First-principles data

Calculations on the (110) facet of chalcopyrite CdSnP₂ (space group I4̄2d) (4.2 Å thin film) with HSE06@PBE yield a computed smallest direct gap of 2.084 eV. Experimentally, bulk CdSnP2 (chalcopyrite, I-42d) has a band gap of 1.17 eV (298 K, direct).